Compound & Case & Method & Remark & ZPE contribution to the reaction energy, taken to the separated products [eV] \\
\hline
(001)-oriented silicon with an otherwise bare 2×1 surface and rebonded SB step edges & reaction CH3* + H* → CH4(g) (recombinative desorption) at two neighbouring rebonded atoms at a step's foot (Si-CH3 and Si-H), slab model with a 4.73 nm² lateral cell & r2SCAN+rVV10 & a structure isn't fully relaxed; other bonds change too; the steps were kept buckled, though a level form with spins is lower in some methods & -0.02 \\